{"compound": "adsorbate-free Cu(111) surface", "system": "ordered monolayer of the thiol C18H38S (R-SH → RS* + ½ H2, R = octadecyl), 3.64 molecules per nm², 1 per cell", "method": "BEEF-vdW on rev-vdW-DF2 geometries", "remark": "not checked against measurements; without the metal adatoms that real thiolates bind", "monolayer formation energy per molecule from the uncoated substrate and the vapor (negative values favorable) [eV]": -1.71}